DFT results

| formula | system | functional | highest local vibrational mode (LVM) frequency with only this atom allowed to move [1/cm] |
|---|---|---|---|
| 4H-silicon carbide | pair made of S incorporated on the C sublattice and vanadium incorporated on the Si sublattice, 4H polytype, charge 0, Cs but nearly C3v symmetry, atom: the defect's S, with 3 Si and 1 V as neighbours | HSE06 at r2SCAN's lattice | 410 |